* hcp Ru(101̄0) surface with a single Ta adatom per surface supercell, termination with d₁₂ = 0.78 Å as cut, surface area per cell 92 Å²: PBEsol + Boltzmann transport (remark: the same calculation in r2SCAN missed its lab check) drift-momentum loss fraction 1 − p on electron scattering (specular = 0) 0.713, current-direction-averaged slope of film resistivity versus inverse thickness per surface, thick-film limit 4.84 μΩ cm nm, excess resistivity × film thickness per surface, thick-film limit, for current flow along [12̄10] 6.16 μΩ cm nm, excess resistivity × film thickness per surface, thick-film limit, for current flow along [0001] 3.51 μΩ cm nm, non-specular (diffuse) scattering cross section per defect 24.8 Å², Δ(ρt)/nd with nd in nm⁻² (clean surface as reference) 1.68 μΩ cm nm
* bcc W(100) roughened by a two-layer-high mound of about one monolayer of its own atoms, slab cell with in-plane area A = 161 Å^2: LAK + Boltzmann transport (remark: the same calculation in r2SCAN missed its lab check; the bare face reconstructs in this cell) drift-momentum loss fraction 1 − p on electron scattering (specular = 0) 0.913, one surface's contribution to (ρ − ρ0)d in a thick film 20.93 μΩ cm nm